First-principles data

formula	case	theory	remark	result
interstitial C at the coincidence interface of RhAl(110) with O-terminated α-quartz SiO₂(0001)	Γ = 1/1.25 atoms/nm², 10:6 interface supercell, twisted by 0°, SiO₂ lattice strained 0.9% and -1.1%	r²SCAN	this method missed its lab check; an idealized interface, with no sites tried inside the SiO2; the partner has distorted; the conductor would break within itself first; the fracture surfaces are metastable; the bare oxygen-rich face may have a lower form	Rice-Wang change in the work of separation per solute atom (negative if embrittling) (solute on the RhAl fracture surface) 0.28 eV; change in the work of separation per area (solute on the RhAl fracture surface) 0.04 J/m²
N at the Cu/TiN coincidence phase boundary with (111) planes facing each other and Ti-terminated TiN	Γ = 1/0.66 atoms/nm², 4:3 interface supercell, twisted by 30°, TiN lattice strained -2.4% and -2.4%	r²SCAN	this method missed its lab check; an idealized interface, with no sites tried inside the TiN; the conductor would break within itself first	Rice-Wang change in the work of separation per solute atom (negative if embrittling) (solute on the TiN fracture surface) -1.40 eV; change in the work of separation per area (solute on the TiN fracture surface) -0.34 J/m²
W at the coincidence-site interface joining Mo(110) to TiN(001)	Γ = 1/0.84 atoms/nm², 12:10 interface supercell, twisted by 26.2°, TiN lattice strained -1.9% and -4.1%	RPBE	the same calculation in r2SCAN missed its lab check; an idealized interface, with no sites tried inside the TiN; the fracture surfaces are metastable	Rice-Wang change in the work of separation per solute atom (negative if embrittling) (solute on the Mo fracture surface) -0.01 eV
S substituting for Ni at the (101) twin boundary in MnP-type NiSi	one solute atom per 1.01 nm²	r²SCAN	not checked against measurements; the fracture surfaces are metastable	Rice-Wang change in the work of separation per solute atom (negative if embrittling) (solute at its most stable site on either fracture surface) -2.56 eV; change in the work of separation per area (solute at its most stable site on either fracture surface) -0.41 J/m²; free-surface segregation energy from a substitutional site in bulk NiSi (negative if bound) (solute at its most stable site on either fracture surface) -4.40 eV
Th at the Σ3 (112)[1-10] symmetric tilt grain boundary in fcc Ir	one solute atom per 0.72 nm²	r²SCAN	only its sign was checked against measurements	Rice-Wang change in the work of separation per solute atom (negative if embrittling) (solute left where the cleavage finds it) -2.39 eV; change in the work of separation per area (solute left where the cleavage finds it) -0.53 J/m²
Si at the [11̄0] Σ11 (332) symmetric tilt grain boundary in bcc Mo	one segregated atom for every 0.93 nm² of boundary	r²SCAN	only its sign was checked against measurements	Rice-Wang change in the work of separation per solute atom (negative if embrittling) (solute at its most stable site on either fracture surface) -0.66 eV; change in the work of separation per area (solute at its most stable site on either fracture surface) -0.11 J/m²
interstitial fluorine at the commensurate Ti(0001)/Al₃Sc(111) interface	0.87 nm² of interface per solute atom, supercell with 1:4 surface cells, rotation angle 0°, in-plane strains in Ti of -1.6% and -1.6%	r²SCAN	this method missed its lab check; an idealized interface, with no sites tried inside the Ti; the conductor would break within itself first	Rice-Wang change in the work of separation per solute atom (negative if embrittling) (solute on the Ti fracture surface) -2.13 eV; change in the work of separation per area (solute on the Ti fracture surface) -0.39 J/m²
carbon substituting for silicon at the Σ5 (310)[001] symmetric tilt grain boundary in fluorite NiSi₂	one segregated atom for every 0.92 nm² of boundary	RPBE	not checked against measurements; the fracture surfaces are metastable; a lower, rearranged form isn't counted; the cut leaves faces that lie above the crystal's plain ones	Rice-Wang change in the work of separation per solute atom (negative if embrittling) (solute at its most stable site on either fracture surface) -0.33 eV
B substituting for Si at the coincidence interface between O-terminated α-quartz SiO₂(0001) and B20 CoSi(001)	Γ = 1/1.54 atoms/nm², 8:7 interface supercell, twisted by 0°, SiO₂ lattice strained 2.9% and 1.8%	r²SCAN	this method missed its lab check; an idealized interface, with no sites tried inside the SiO2; the partner has distorted; the host has moments that may be an artifact; the interface was relaxed in a higher electronic state; the conductor would break within itself first; the fracture surfaces are metastable; the bare oxygen-rich face may have a lower form	Rice-Wang change in the work of separation per solute atom (negative if embrittling) (solute on the CoSi fracture surface) -0.19 eV; change in the work of separation per area (solute on the CoSi fracture surface) -0.02 J/m²
Ti impurity at the Mo(110)/bcc-Ta(110) coincidence-site-lattice interface	0.63 nm² of interface per solute atom, supercell with 9:8 surface cells, rotation angle 19.5°, in-plane strains in Ta of 1.1% and 1.1%	RPBE	the same calculation in r2SCAN missed its lab check; an idealized interface, with no sites tried inside the Ta; an atom of the conductor has entered the other material	Rice-Wang change in the work of separation per solute atom (negative if embrittling) (solute on the Mo fracture surface) -0.21 eV
oxygen interstitial impurity at the Σ3 (112)[11̄0] symmetric tilt grain boundary of CsCl-type NiAl	one segregated atom for every 0.80 nm² of boundary	GGA-PBEsol	not checked against measurements	Rice-Wang change in the work of separation per solute atom (negative if embrittling) (solute at its most stable site on either fracture surface) -1.86 eV
interstitial N at the metastable form of the coincidence interface of RuAl(110) with O-terminated α-quartz SiO2(0001)	one solute atom per 1.26 nm², matched at 10:6 surface cells, rotated by 0°, SiO2 strained by 1.1% and -1%	RPBE	the same calculation in r2SCAN missed its lab check; an idealized interface, with no sites tried inside the SiO2; the partner has distorted; the clean interface may be only metastable; the host has moments that may be an artifact; the interface was relaxed in a higher electronic state; the conductor would break within itself first; the fracture surfaces are metastable; the bare oxygen-rich face may have a lower form	Rice-Wang change in the work of separation per solute atom (negative if embrittling) (solute on the RuAl fracture surface) 0.18 eV
Ta substituting for Al at the Σ3 (112)[1-10] symmetric tilt grain boundary in CsCl-type RuAl	one solute atom per 0.87 nm²	r²SCAN	not checked against measurements; the host has moments that may be an artifact	Rice-Wang change in the work of separation per solute atom (negative if embrittling) (solute at its most stable site on either fracture surface) 0.13 eV; change in the work of separation per area (solute at its most stable site on either fracture surface) 0.02 J/m²; free-surface segregation energy from a substitutional site in bulk RuAl (negative if bound) (solute at its most stable site on either fracture surface) 0.00 eV
Ti solute at the Σ3 (111)[11̄0] STGB in fcc Cu	one segregated atom for every 0.66 nm² of boundary	RPBE	only its sign in r2SCAN was checked against measurements	Rice-Wang change in the work of separation per solute atom (negative if embrittling) (solute at its most stable site on either fracture surface) -0.04 eV
Ti at an Al site of the [11̄0] Σ3 (112) symmetric tilt grain boundary in ordered L1_2 Al₃Sc	one segregated atom for every 1.64 nm² of boundary	RPBE	not checked against measurements; the cut leaves faces that lie above the crystal's plain ones	Rice-Wang change in the work of separation per solute atom (negative if embrittling) (solute left where the cleavage finds it) 1.02 eV
Ta at the coincidence interface of Ru(0001) with Al-terminated α-Al2O3(0001)	one solute atom per 0.76 nm², matched at 3:1 surface cells, rotated by 30°, Al2O3 strained by -1.6% and -1.6%	RPBE	the same calculation in r2SCAN missed its lab check; an idealized interface, with no sites tried inside the Al2O3; the cell's two interfaces act on each other across the thin layer; a lower structure may exist; a lower, rearranged form isn't counted	Rice-Wang change in the work of separation per solute atom (negative if embrittling) (solute on the Ru fracture surface) 0.02 eV
C at the Mo(110)/α-Al₂O₃(0001) coincidence interface with Al-terminated α-Al₂O₃	Γ = 1/0.77 atoms/nm², 11:4 interface supercell, twisted by 7.1°, Al₂O₃ lattice strained 2.4% and -3.9%	GGA-PBEsol	the same calculation in r2SCAN missed its lab check; an idealized interface, with no sites tried inside the Al2O3; the cell's two interfaces act on each other across the thin layer	Rice-Wang change in the work of separation per solute atom (negative if embrittling) (solute on the Mo fracture surface) 0.12 eV
P substituting for Rh at the Σ5 (310)[001] symmetric tilt grain boundary in RhAl with the CsCl structure	one segregated atom for every 0.84 nm² of boundary	GGA-PBEsol	not checked against measurements	Rice-Wang change in the work of separation per solute atom (negative if embrittling) (solute at its most stable site on either fracture surface) -1.58 eV
Mn solute atom at a CSL interface of Cu(111) and Ti(0001)	0.66 nm² of interface per solute atom, supercell with 4:3 surface cells, rotation angle 30°, in-plane strains in Ti of -0.6% and -0.6%	RPBE	the same calculation in r2SCAN missed its lab check; an idealized interface, with no sites tried inside the Ti; the conductor would break within itself first	Rice-Wang change in the work of separation per solute atom (negative if embrittling) (solute on the Ti fracture surface) 0.47 eV
Cl substituting for Ti at the coincidence interface of C54 TiSi2(001) with two sheets of graphene	one solute atom per 0.59 nm², matched at 1:4 surface cells, rotated by 0.1°, graphene strained by -2.8% and -3.4%, with a the shortest axis and c the longest	RPBE+D4	the same calculation in r2SCAN missed its lab check; an idealized interface, with no sites tried inside the graphene; a lower, rearranged form isn't counted	Rice-Wang change in the work of separation per solute atom (negative if embrittling) (solute on the TiSi2 fracture surface) -1.07 eV
S substituting for Al at the Σ5 (310)[001] symmetric tilt grain boundary in CsCl-type IrAl	one solute atom per 0.85 nm²	r²SCAN	not checked against measurements	Rice-Wang change in the work of separation per solute atom (negative if embrittling) (solute at its most stable site on either fracture surface) -1.62 eV; change in the work of separation per area (solute at its most stable site on either fracture surface) -0.31 J/m²; free-surface segregation energy from a substitutional site in bulk IrAl (negative if bound) (solute at its most stable site on either fracture surface) -4.45 eV
interfacial H in the Rh(111)/bcc-Ta(110) coincidence-lattice supercell	0.75 nm² of interface per solute atom, supercell with 6:5 surface cells, rotation angle 19.5°, in-plane strains in Ta of -0.4% and -2.4%	RPBE	the same calculation in r2SCAN missed its lab check; an idealized interface, with no sites tried inside the Ta; the conductor would break within itself first	Rice-Wang change in the work of separation per solute atom (negative if embrittling) (solute on the Ta fracture surface) -1.11 eV
C at the Cu(111)/bilayer graphene coincidence interface	solute coverage of one atom per 0.66 nm², surface unit cells matched 12:13, relative rotation 16.1°, -1.5% and -1.5% strain on graphene	rev-vdW-DF2	the same calculation in r2SCAN missed its lab check; an idealized interface, with no sites tried inside the graphene	Rice-Wang change in the work of separation per solute atom (negative if embrittling) (solute on the graphene fracture surface) 4.10 eV
Cu substituting for Ru at the RuAl(110)/N-terminated TiN(111) coincidence interface	Γ = 1/1.64 atoms/nm², 13:21 interface supercell, twisted by 11.3°, TiN lattice strained 1.7% and -1.2%	r²SCAN	this method missed its lab check; an idealized interface, with no sites tried inside the TiN; the host has moments that may be an artifact	Rice-Wang change in the work of separation per solute atom (negative if embrittling) (solute on the RuAl fracture surface) -0.03 eV; change in the work of separation per area (solute on the RuAl fracture surface) 0.00 J/m²
S substituting for Mo at the coincidence interface of tetragonal MoSi2(110) with bcc Ta(110)	one solute atom per 1.06 nm², matched at 3:7 surface cells, rotated by 24.7°, Ta strained by 1.4% and -3.1%	r²SCAN	this method missed its lab check; an idealized interface, with no sites tried inside the Ta; the conductor would break within itself first	Rice-Wang change in the work of separation per solute atom (negative if embrittling) (solute on the Ta fracture surface) -4.91 eV; change in the work of separation per area (solute on the Ta fracture surface) -0.74 J/m²
interstitial N at the coincidence interface of Al3Sc(111) with N-terminated WC-type TaN(0001)	Γ = 1/0.87 atoms/nm², 1:4 interface supercell, twisted by 0°, TaN lattice strained -1.6% and -1.6%	GGA-PBEsol	the same calculation in r2SCAN missed its lab check; an idealized interface, with no sites tried inside the TaN; the conductor would break within itself first; the fracture surfaces are metastable	Rice-Wang change in the work of separation per solute atom (negative if embrittling) (solute on the Al3Sc fracture surface) -0.43 eV
bismuth impurity at the CSL Σ5 (210)[001] symmetric tilt boundary in fcc aluminum	one segregated atom for every 0.89 nm² of boundary	r²SCAN	only its sign was checked against measurements	Rice-Wang change in the work of separation per solute atom (negative if embrittling) (solute left where the cleavage finds it) -1.24 eV; change in the work of separation per area (solute left where the cleavage finds it) -0.22 J/m²
silicon at the coincidence-lattice interface of molybdenum (110) with the tantalum-terminated (0001) face of WC-type TaN	Γ = 1/1.05 atoms/nm², 15:14 interface supercell, twisted by 0.4°, TaN lattice strained 1.4% and -0.7%	GGA-PBEsol	the same calculation in r2SCAN missed its lab check; an idealized interface, with no sites tried inside the TaN	Rice-Wang change in the work of separation per solute atom (negative if embrittling) (solute on the TaN fracture surface) 0.29 eV
interfacial Si in the Ru(0001)/β-Si₃N₄(0001) coincidence-lattice supercell	Γ = 1/1.58 atoms/nm², 25:3 interface supercell, twisted by 30°, Si₃N₄ lattice strained 2.6% and 2.6%	GGA-PBEsol	the same calculation in r2SCAN missed its lab check; an idealized interface, with no sites tried inside the Si3N4	Rice-Wang change in the work of separation per solute atom (negative if embrittling) (solute on the Ru fracture surface) -0.04 eV
interstitial B at the coincidence interface of NiAl(110) with Ta-terminated WC-type TaN(0001)	one solute atom per 1.51 nm², matched at 13:20 surface cells, rotated by 16.1°, TaN strained by 1.5% and -0.6%	GGA-PBEsol	the same calculation in r2SCAN missed its lab check; an idealized interface, with no sites tried inside the TaN; the conductor would break within itself first	Rice-Wang change in the work of separation per solute atom (negative if embrittling) (solute on the TaN fracture surface) 0.60 eV
Ta at the coincidence boundary between Ru (0001) and 3C-SiC (111) terminated by Si	Γ = 1/0.76 atoms/nm², 4:3 interface supercell, twisted by 30°, SiC lattice strained 1.4% and 1.4%	GGA-PBEsol	the same calculation in r2SCAN missed its lab check; an idealized interface, with no sites tried inside the SiC; a lower, rearranged form on a fracture surface isn't counted	Rice-Wang change in the work of separation per solute atom (negative if embrittling) (solute on the Ru fracture surface) 0.58 eV
Zn at the Ru/TiN coincidence phase boundary, (0001) plane of Ru against the N-terminated (111) plane of TiN	Γ = 1/1.01 atoms/nm², 16:13 interface supercell, twisted by 13.9°, TiN lattice strained 0.3% and 0.3%	r²SCAN	this method missed its lab check; an idealized interface, with no sites tried inside the TiN	Rice-Wang change in the work of separation per solute atom (negative if embrittling) (solute on the Ru fracture surface) -0.35 eV; change in the work of separation per area (solute on the Ru fracture surface) -0.06 J/m²